Zr3TiS4Se4 [P3m1], cell parameters taken from TiW3S4Se4 by optB88-vdW+SOC -> electronic DOS in a window of about ±0.4 eV centered on the Fermi energy 0.537 states/eV per atom
Re2Nb2S5Te3 [P3m1], (0001) biaxial strain, ε = +1% by rev-vdW-DF2 -> electronic DOS in a window of about ±0.4 eV centered on the Fermi energy 0.766 states/eV per atom, energy relative to the unstrained structure 1.326 meV atom⁻¹, mean in-plane stress σ_∥ (positive = tensile) 1.170 GPa
Mn4WNb [P-3m1], (0001) biaxial strain, ε = +2% by r2SCAN+SOC (remark: doubtful: the average over energy may be far from the value at the Fermi level itself, and can even change the other way) -> electronic DOS in a window of about ±0.4 eV centered on the Fermi energy 1.327 states/eV per atom
GaCr3C2 [P63/mmc], +1% [11-20] uniaxial strain by r2SCAN-L -> electronic DOS in a window of about ±0.4 eV centered on the Fermi energy 0.803 states/eV per atom, spin polarization ratio near the Fermi energy 39.96 %, maximum site-projected spin moment 1.410 μ_B
InAg2SeS2 [Cc], (001) biaxial strain, ε = +3% by r2SCAN meta-GGA (remark: doubtful: the average over energy may be far from the value at the Fermi level itself, and can even change the other way) -> electronic DOS in a window of about ±0.4 eV centered on the Fermi energy 0.487 states/eV per atom
Ti2WZr2C5 [R-3m], at 16 GPa by HSE12s -> electronic DOS in a window of about ±0.4 eV centered on the Fermi energy 0.164 states/eV per atom
HfZrTi2As2 [I4mm] by AM05 -> electronic DOS in a window of about ±0.4 eV centered on the Fermi energy 0.591 states/eV per atom
Re4V9 [R-3m] by HSE06 hybrid DFT -> electronic DOS in a window of about ±0.4 eV centered on the Fermi energy 0.702 states/eV per atom
PtNiW2 [I4/mmm] by r2SCAN meta-GGA -> electronic DOS in a window of about ±0.4 eV centered on the Fermi energy 0.779 states/eV per atom, E − E(Pmmm ordering) 14.81 meV atom⁻¹
B6PN3Sb2 [P3m1] by r2SCAN meta-GGA -> electronic DOS in a window of about ±0.4 eV centered on the Fermi energy 0.188 states/eV per atom
La4PtSeS2 [Imma], Imma order with 46% unlike pairs by r2SCAN+SOC -> electronic DOS in a window of about ±0.4 eV centered on the Fermi energy 0.649 states/eV per atom
InSb4Se7 [P-3m1] by HSE06 hybrid DFT -> electronic DOS in a window of about ±0.4 eV centered on the Fermi energy 0.219 states/eV per atom
Pt2Mo2Se5Te3 [Pm] by vdW-DF3-opt1 -> electronic DOS in a window of about ±0.4 eV centered on the Fermi energy 0.619 states/eV per atom
AgNaF3 [Pm-3m] by r2SCAN+rVV10 -> electronic DOS in a window of about ±0.4 eV centered on the Fermi energy 0.260 states/eV per atom
4Hb-TaSe2 [P63/mmc], -1.6% [11-20] uniaxial strain by r2SCAN+D3(BJ) -> electronic DOS in a window of about ±0.4 eV centered on the Fermi energy 0.523 states/eV per atom, energy relative to the unstrained structure 2.806 meV atom⁻¹, σ_uniaxial (tensile > 0) -2.443 GPa
LaMn2Si2N [Cmmm], +0.5% uniaxial strain along [100] by TM -> electronic DOS in a window of about ±0.4 eV centered on the Fermi energy 0.584 states/eV per atom, maximum site-projected spin moment 2.181 μ_B
AlZnAg2Te4 [C2] by r2SCAN meta-GGA -> electronic DOS in a window of about ±0.4 eV centered on the Fermi energy 0.516 states/eV per atom
Mn3Se4 [P63/m] by r2SCAN meta-GGA -> electronic DOS in a window of about ±0.4 eV centered on the Fermi energy 0.629 states/eV per atom, spin polarization ratio near the Fermi energy -4.50 %, maximum site-projected spin moment 3.548 μ_B
AlIn5N3As3 [P3m1] by GGA-PBEsol -> electronic DOS in a window of about ±0.4 eV centered on the Fermi energy 0.112 states/eV per atom
Co2O3 [Ia-3], on the lattice of Mn2O3 by OFR2 (remark: doubtful: the cell isn't fully relaxed) -> electronic DOS in a window of about ±0.4 eV centered on the Fermi energy 0.438 states/eV per atom, spin polarization ratio near the Fermi energy -19.92 %, maximum site-projected spin moment 1.822 μ_B
NiIr3Si2 [Fmmm] by HSE06 hybrid DFT -> electronic DOS in a window of about ±0.4 eV centered on the Fermi energy 0.377 states/eV per atom
FeLaSe3 [Pnma], AFM, alternating (010) planes by GGA-PBEsol -> electronic DOS in a window of about ±0.4 eV centered on the Fermi energy 0.821 states/eV per atom, maximum site-projected spin moment 2.479 μ_B, ΔE relative to the FM-initialized calculation 14.55 meV per Fe atom
InNi2Co2U [C2221] by v2-sregTM -> electronic DOS in a window of about ±0.4 eV centered on the Fermi energy 1.099 states/eV per atom
PtIrRu4W2 [C2], C2 configuration by GGA-PBEsol -> electronic DOS in a window of about ±0.4 eV centered on the Fermi energy 0.552 states/eV per atom, E − E(Amm2 ordering) -2.545 meV atom⁻¹